| crystal | symmetry | case | functional | result |
|---|---|---|---|---|
| monoclinic AsCl5 | C2/m | at 2 GPa | TASK | calculated smallest direct gap 1.992 eV |
| orthorhombic Mg2SeS | Pmc2_1 | - | hybrid DFT (HSE06) | calculated smallest direct gap 4.029 eV; hole mass (harmonic mean over directions) 0.698 m_e; median energy of the optical transitions 7.807 eV |